DFT results

According to r²SCAN + T-matrix, a substitutional vanadium impurity at the Al site in α-Al₂O₃ (in the q = +2 charge state) (remark: not checked against measurements; the defect's scattering is probably a little low; a charged defect's resonance can depend on the cell's size) has a ν_res, lowest resonant scattering frequency of phonons, sharp or broad, from phase shifts of 6.1 THz.
At the PBEsol (partly with r²SCAN force constants) + T-matrix level, Se_C in 3C-SiC (charge state +1, 1 unpaired electron) (remark: not checked against measurements; the defect's scattering is probably a little low; a charged defect's resonance can depend on the cell's size; leaves out scattering by the defect's spin or reorientation) shows a ν_res, lowest resonant scattering frequency of phonons, sharp or broad, from phase shifts of 4.9 THz.
According to r²SCAN + T-matrix, Alᵢ in rutile GeO₂ in P4₂/mnm (in the q = +3 charge state) (remark: not checked against measurements; the defect's scattering is probably a little low; a charged defect's resonance can depend on the cell's size) has a ν_res, lowest resonant scattering frequency of phonons, sharp or broad, from phase shifts of 3.8 THz.
According to HSE06 (partly with r²SCAN force constants) + T-matrix, Ba_Ga in β-Ga₂O₃ in C2/m (tetrahedrally coordinated Ga site, charge state -1) (remark: not checked against measurements; the defect's scattering is probably a little low; a charged defect's resonance can depend on the cell's size) has a ν_res, lowest resonant scattering frequency of phonons, sharp or broad, from phase shifts of 1.8 THz.
According to PBEsol (partly with r²SCAN force constants) + T-matrix, Cr on In's site in zinc-blende InAs in F-43m (charge +1, 2 unpaired electrons) (remark: not checked against measurements; the defect's scattering is probably a little low; a charged defect's resonance can depend on the cell's size; leaves out scattering by the defect's spin or reorientation; the host's gap nearly or wholly closes in this functional; sensitive to a small gap between the defect's levels) has a ν_res, lowest resonant scattering frequency of phonons, sharp or broad, from phase shifts of 2.2 THz.
According to PBEsol (partly with r²SCAN force constants) + T-matrix, Ce_Al in wurtzite AlN (zero net charge, N↑ − N↓ = 1) (remark: not checked against measurements; leaves out scattering by the defect's spin or reorientation; sensitive to a small gap between the defect's levels) has a ν_res, lowest resonant scattering frequency of phonons, sharp or broad, from phase shifts of 3.0 THz.
At the r²SCAN + T-matrix level, Pd on Si's site in zinc-blende GeSi in F-43m (ordered model, neutral) (remark: not checked against measurements; rough, as its electronic state depends on the k-points; the real, disordered material conducts heat much less well; rough, as an atom is too loosely held to be harmonic) shows a ν_res, lowest resonant scattering frequency of phonons, sharp or broad, from phase shifts of 0.37 THz.
At the HSE06 (partly with r²SCAN force constants) + T-matrix level, H_As in zinc-blende GaAs in F-43m (net charge +2, off-centre H in the optimised geometry) (remark: not checked against measurements; the defect's scattering is probably a little low; a charged defect's resonance can depend on the cell's size; rough, as an atom is too loosely held to be harmonic) shows a ν_res, lowest resonant scattering frequency of phonons, sharp or broad, from phase shifts of 3.6 THz.
At the r²SCAN + T-matrix level, Fe_In in GaInZnO₄ in R3m (ordered configuration, +2 charge state, 3 unpaired spins) (remark: not checked against measurements; the defect's scattering is probably a little low; a charged defect's resonance can depend on the cell's size; leaves out scattering by the defect's spin or reorientation; the change in the bonds probably reaches beyond the atoms calculated; the real, disordered material conducts heat much less well) shows a ν_res, lowest resonant scattering frequency of phonons, sharp or broad, from phase shifts of 2.4 THz.
At the PBEsol (partly with r²SCAN force constants) + T-matrix level, a vacancy on O's site in rutile SnO₂ (neutral charge state) (remark: not checked against measurements; a lower structure may have been missed; this charge state may not be the stable one) shows a ν_res, lowest resonant scattering frequency of phonons, sharp or broad, from phase shifts of 1.8 THz.
According to PBEsol (partly with r²SCAN force constants) + T-matrix, F_As in cubic BAs (charge state +1, 1 unpaired electron, off-center F) (remark: not checked against measurements; leaves out scattering by the defect's spin or reorientation; from a small supercell, whose images affect the defect strongly) has a ν_res, lowest resonant scattering frequency of phonons, sharp or broad, from phase shifts of 3.2 THz.
At the PBEsol (partly with r²SCAN force constants) + T-matrix level, Hᵢ in rock-salt MgO (in the q = +1 charge state) (remark: not checked against measurements; the defect's scattering is probably a little low; a charged defect's resonance can depend on the cell's size) shows a ν_res, lowest resonant scattering frequency of phonons, sharp or broad, from phase shifts of 6.1 THz.
According to r²SCAN + T-matrix, C_Zr in baddeleyite (ZrO₂) (charge state 0, optimized geometry with off-center C, similar to an interstitial-vacancy complex) (remark: not checked against measurements; the host's anharmonic force constants fit less well than usual) has a ν_res, lowest resonant scattering frequency of phonons, sharp or broad, from phase shifts of 5.5 THz.
According to PBEsol (partly with r²SCAN force constants) + T-matrix, W_C in diamond (C) (charge state -1, 1 unpaired electron) (remark: not checked against measurements; leaves out scattering by the defect's spin or reorientation; rough, as its electronic state depends on the k-points; rough, as its distortion may be an artifact of one k-point; the force constants are rough; sensitive to a small gap between the defect's levels) has a ν_res, lowest resonant scattering frequency of phonons, sharp or broad, from phase shifts of 3.8 THz.
At the PBEsol (partly with r²SCAN force constants) + T-matrix level, W_Ga in α-GaN (in the q = +3 charge state) (remark: not checked against measurements; the defect's scattering is probably a little low; a charged defect's resonance can depend on the cell's size; from a small supercell, whose images affect the defect strongly) shows a ν_res, lowest resonant scattering frequency of phonons, sharp or broad, from phase shifts of 3.6 THz.
At the PBEsol (partly with r²SCAN force constants) + T-matrix level, Cr on Hf's site in monoclinic HfO2 in P21/c (charge -1, 3 unpaired electrons) (remark: not checked against measurements; the defect's scattering is probably a little low; a charged defect's resonance can depend on the cell's size; leaves out scattering by the defect's spin or reorientation; the host's anharmonic force constants fit less well than usual) shows a ν_res, lowest resonant scattering frequency of phonons, sharp or broad, from phase shifts of 4.2 THz.
According to PBEsol (partly with r²SCAN force constants) + T-matrix, Ge on Si's site in beta-Si3N4 in P63/m (neutral) (remark: not checked against measurements; this method makes the pure crystal's conductivity far too high) has a ν_res, lowest resonant scattering frequency of phonons, sharp or broad, from phase shifts of 6.4 THz.
At the HSE06 (partly with r²SCAN force constants) + T-matrix level, Mo_In in wurtzite InN in P6₃mc (in the q = +3 charge state) (remark: not checked against measurements; the defect's scattering is probably a little low; a charged defect's resonance can depend on the cell's size; the change in the bonds probably reaches beyond the atoms calculated; from a small supercell, whose images affect the defect strongly) shows a ν_res, lowest resonant scattering frequency of phonons, sharp or broad, from phase shifts of 5.6 THz.
At the PBEsol (partly with r²SCAN force constants) + T-matrix level, B_As in zinc-blende AlAs (in the q = -2 charge state) (remark: not checked against measurements; the defect's scattering is probably a little low; a charged defect's resonance can depend on the cell's size) shows a ν_res, lowest resonant scattering frequency of phonons, sharp or broad, from phase shifts of 4.0 THz.
According to r²SCAN + T-matrix, C_B in cubic BN (zero net charge, N↑ − N↓ = 1) (remark: not checked against measurements; leaves out scattering by the defect's spin or reorientation) has a ν_res, lowest resonant scattering frequency of phonons, sharp or broad, from phase shifts of 24 THz.
At the r²SCAN + T-matrix level, O_P in zinc-blende BP (net charge -1, off-centre O in the optimised geometry) (remark: not checked against measurements) shows a ν_res, lowest resonant scattering frequency of phonons, sharp or broad, from phase shifts of 5.8 THz.
At the PBEsol (partly with r²SCAN force constants) + T-matrix level, Alᵢ in 3C-GaP (in the q = +1 charge state) (remark: not checked against measurements; the defect's scattering is probably a little low; a charged defect's resonance can depend on the cell's size) shows a ν_res, lowest resonant scattering frequency of phonons, sharp or broad, from phase shifts of 2.0 THz.
At the r²SCAN + T-matrix level, Hᵢ in wurtzite BeO (in the q = -1 charge state) (remark: not checked against measurements; the defect's scattering is probably a little low; a charged defect's resonance can depend on the cell's size) shows a ν_res, lowest resonant scattering frequency of phonons, sharp or broad, from phase shifts of 9.3 THz.